Simulation summary

* Ge (space group No. 227), Si_Ge at the (111) extrinsic stacking fault, q = 0: r2SCAN (VASP) (remark: not checked against measurements; no larger than its uncertainty) change in fault energy per 1% of sites, estimated for a dilute random solid solution -0.2 mJ/m²
* Al (space group No. 225), iron replacing aluminum at the intrinsic stacking fault on the (111) plane: r²SCAN (remark: this method missed its lab check; the reference site may not be converged) change in fault energy per 1% of sites, estimated for a dilute random solid solution 3.9 mJ/m²
* Ag (space group Fm-3m), P on Ag's site at the intrinsic stacking fault on (111): r2SCAN (VASP) (remark: this method missed its lab check) change in fault energy per 1% of sites, estimated for a dilute random solid solution -3.1 mJ/m²
* Rh (space group No. 225), substitutional Ca solute on the Rh site at a coherent (111) twin boundary: r²SCAN (remark: this method missed its lab check) change in fault energy per 1% of sites, estimated for a dilute random solid solution -7.8 mJ/m²
* Cu (space group No. 225), calcium replacing copper at the intrinsic stacking fault on the (111) plane: r²SCAN (remark: this method missed its lab check) change in fault energy per 1% of sites, estimated for a dilute random solid solution -5.0 mJ/m²
* Ti (space group P63/mmc), V on Ti's site at the I2 stacking fault on (0001): r²SCAN (remark: this method missed its lab check; an electronic state is unsure; this method probably overstates the magnetism) change in fault energy per 1% of sites, estimated for a dilute random solid solution -13.7 mJ/m²
* Pt (space group No. 225), substitutional La solute on the Pt site at a coherent (111) twin boundary: r²SCAN (remark: this method missed its lab check) change in fault energy per 1% of sites, estimated for a dilute random solid solution -15.5 mJ/m²
* GaP (space group No. 216), bismuth replacing phosphorus at the intrinsic stacking fault on the (111) plane, q = 0: r2SCAN (VASP) (remark: not checked against measurements; no larger than its uncertainty) change in the fault energy per 1% of sites (of the P sites, estimated for a dilute random solution) -0.2 mJ/m²